At the r²SCAN level, InSc$_2$YO (P4/mmm) shows a theoretical band-gap energy of 0.00 eV.
According to r2SCAN+rVV10, KGdBeSe3 (Cmcm) has an electron effective mass of 0.84 mₑ.